We ran MACE-MPA-0 (machine-learned potential) on Ag7CuRh (Imm2, #44) and found that its Hill-averaged shear modulus G_H is 32.92 GPa, its Young's modulus (Voigt–Reuss–Hill average) is 88.76 GPa, its highest Γ-point phonon frequency of the simulation cell is 154.5 cm⁻¹, its excess enthalpy over a mechanical mixture of I4/mmm RhCu8 and I4/mmm RhAg8 is 34.74 meV/atom, its ν_H is 0.348 and its polycrystalline longitudinal sound velocity is 3.750 km/s.